- adsorbate-free Cu (111) facet, Cl atom (bonded to 3 Cu of the surface; one of 2 alike) of reacted GeCl2 (split into Ge (on Cu) and 2 × Cl (on Cu)), adsorption density 1.14 nm⁻²: RPBE ΔSCF on r2SCAN+rVV10 geometries (remark: its lab check passed, but had no case like this; other products may be lower) Cl 2p3/2 XPS peak position on a Fermi-referenced binding-energy scale calibrated with one measured line 198.36 eV
- SiO₂ (amorphous, dried, strained and exposed Si, free OH: 1.4/nm²), Cl atom (bonded to Al; one of 3 alike) of intact adsorbed AlCl3, adsorption density 0.69 nm⁻²: r2SCAN ΔSCF on r2SCAN+rVV10 geometries (remark: its lab check passed, but had no case like this; one small patch, and a learned potential made the glass; the surface is metastable, as it has a lower form; at best metastable, as a reacted form is lower) Cl 2p3/2 binding energy (referenced to the vacuum level of the adsorbate-free surface, calibrated to one measured line) 204.54 eV